{"formula": "BaSrGe4O6", "sg": "Amm2", "xc": "SevenNet-l3i5 (machine-learned potential)", "remark": "without LO-TO splitting", "highest zone-center phonon [cm⁻¹]": 693}
{"formula": "CuPt-ordered GaP₀.₅As₀.₅", "case": "at a pressure of 0.5 GPa", "xc": "r2SCAN", "remark": "without LO-TO splitting", "highest zone-center phonon [cm⁻¹]": 360}
{"formula": "KIBr", "sg": "No. 8", "xc": "r2SCAN", "remark": "without LO-TO splitting", "highest zone-center phonon [cm⁻¹]": 192}
{"formula": "antiperovskite Ba₃SnO", "sg": "No. 221", "case": "under uniaxial strain of +3% in the [001] direction", "xc": "WC", "remark": "without LO-TO splitting", "highest zone-center phonon [cm⁻¹]": 193}
{"formula": "C5H5NSe3", "sg": "P-1", "xc": "PET-OMat-S+D3(BJ) (machine-learned potential)", "remark": "without LO-TO splitting", "highest zone-center phonon [cm⁻¹]": 3061}
{"formula": "TlCuSe", "sg": "No. 129", "xc": "optB88-vdW", "remark": "doubtful: it relaxed to a cell whose proportions differ from the given one's by over 8%; without LO-TO splitting", "highest zone-center phonon [cm⁻¹]": 148}
{"formula": "NaFeP", "sg": "P4/nmm", "xc": "PBEsol", "remark": "without LO-TO splitting", "highest zone-center phonon [cm⁻¹]": 412}
{"formula": "CsK2TlCl4", "sg": "P2/m", "xc": "PET-OMat-S (machine-learned potential)", "remark": "without LO-TO splitting", "highest zone-center phonon [cm⁻¹]": 147}